Calculated properties

Q: What does DD-PBE0 give for a-InGaZnO (In:Ga:Zn = 4:2:3) with one O atom replaced by F (fourfold O site in the pristine host, with Zn at 1.94 Å and In at 2.12, 2.24 and 2.28 Å) (remark: a learned potential made the glass; not checked against measurements; one site in one model)?
A: The reaction energy of filling the O vacancy (negative if favourable) (from ½F2, charge 0 when empty and +1 when filled, Fermi level at the conduction band minimum) is -4.18 eV and the reaction energy of filling the O vacancy (negative if favourable) (from ½F2, charge +2 when empty and +1 when filled, Fermi level at the conduction band minimum) is -4.94 eV.